{"compound": "monoclinic Ga2O3", "system": "defect pair of Li at an interstitial site and In incorporated on the Ga sublattice (Li_i–In_Ga), charge +1, on the Ga site with 6 O at 1.94 to 2.07 Å, atom: Li with 4 O at 1.74 to 2.28 Å and 3 Ga at 2.33 to 2.56 Å, part of the defect", "method": "PBEsol ΔSCF on r2SCAN geometries", "remark": "such values missed their lab check, which had only other elements", "Li 1s BE shift referenced to the lithium-on-gallium defect with charge -2 [eV]": 1.94}